Simulation summary

compound, symmetry, system, functional, remark, result
Al2AuAgO4, "P-6m2, no. 187", electrons as charge carriers, HSE06 + SOC, -, absolute Seebeck coefficient S(T = 600 K) at doping level N = 1e+21 cm⁻³ -45 uV/K
gamma-tritin tetranitride, -, -, MS2, -, stiffness matrix element C33 270 GPa; stiffness matrix element C44 131 GPa; stiffness matrix element C66 131 GPa
K2Zn(H2P2O7)2·2H2O, "P-1, no. 2", hole carriers, HSE06 + SOC, "The holes are so heavy that they may hop rather than move in bands, which the calculation assumes", absolute Seebeck coefficient S(T = 600 K) at doping level N = 1e+18 cm⁻³ 805 uV/K; absolute Seebeck coefficient S(T = 600 K) at doping level N = 1e+19 cm⁻³ 606 uV/K; absolute Seebeck coefficient S(T = 600 K) at doping level N = 1e+20 cm⁻³ 408 uV/K; absolute Seebeck coefficient S(T = 600 K) at doping level N = 1e+21 cm⁻³ 210 uV/K
GeS2 (germanium disulphide), "I-42d, no. 122", Ho dopant on a Ge site, r2SCAN with HSE06 band edges, 4f levels left out, (0/-) level relative to the valence band maximum 0.88 eV; (0/-) level's depth below the conduction band minimum 2.82 eV
Ga3FeHf3Ge2, "P-62m, no. 189", -, r2SCAN + SOC, -, Hf orbital moment for magnetization along the c axis -0.010 μ_B; Fe orbital moment for magnetization along the c axis 0.051 μ_B; Hf orbital magnetic moment (spin quantization axis along [120]) 0.007 μ_B; Fe orbital magnetic moment (spin quantization axis along [120]) 0.050 μ_B
Ca2Ge3O8, "C2/m, no. 12", "Cl dopant on an O site, site 4i at 0.39 0 0.54, in the growth that favours it most", r2SCAN with HSE06 band edges, -, formation energy for E_F in the middle of the band gap 1.02 eV
Y3O, "R-3c, no. 167", -, r2SCAN, -, EFG V_zz (Y) -2.80 ×10²¹ V/m²; η_Q(Y) 0.33; EFG V_zz (O) -0.19 ×10²¹ V/m²; size of the O NMR quadrupolar coupling C_Q 0.117 MHz; max. NQR freq. (O) 0.035 MHz
Bi2Sr4S, "Cmce, no. 64", electrons as charge carriers, r2SCAN + SOC, "The undoped crystal's own electrons and holes change the coefficient by 10 μV/K or more up to 10¹⁸ per cm³ at 900 K, and the second set's often at heavier doping and lower temperature too. Those values hang on the gap, and on giving electrons and holes the same relaxation time. r2SCAN usually makes a gap too narrow. HSE06 gives these bands a gap of 0.62 eV", peak relaxation-time-normalized power factor at 300 K 2.4 ×10¹⁰ W/(m K² s)
GaNi3Mn2, "P-3m1, no. 164", -, r2SCAN + SOC, -, Mn orbital moment for magnetization along the c axis 0.015 μ_B; orbital contribution to the Mn magnetic moment with spins oriented along the a axis 0.014 μ_B
Cu2BiF6, "P-1, no. 2", -, r2SCAN+U, -, net magnetization 0.11 Bohr magnetons per atom
ZnAg2SiSe4, "I-4, no. 82", "Mn dopant on a Zn site, in the growth that favours it most", r2SCAN with HSE06 band edges, -, formation energy for E_F in the middle of the band gap 0.01 eV
BiSbTe3, P2/m, electrons, r2SCAN + SOC, "The undoped crystal's own electrons and holes change the coefficient by 10 μV/K or more up to 10¹⁹ per cm³ at 300 K, up to 10¹⁹ at 600 K and up to 10²⁰ at 900 K, and the second set's often at heavier doping and lower temperature too. Those values, of which some even have their sign reversed, hang on the gap, and on giving electrons and holes the same relaxation time. r2SCAN usually makes a gap too narrow. HSE06 gives these bands a gap of 0.12 eV", maximum PF/τ at 300 K with a Seebeck coefficient of at least 100 μV/K in magnitude 6.5 ×10¹⁰ W/(m K² s)